Simulation summary

Hf3Ge2 [P4/mbm] by GGA-PBEsol → D(E) averaged from about 0.4 eV below to about 0.4 eV above E_F 0.637 states/eV per atom
BaCa2As2 [Cmc21] by GLLB-SC → conduction-band effective mass 0.42 m_0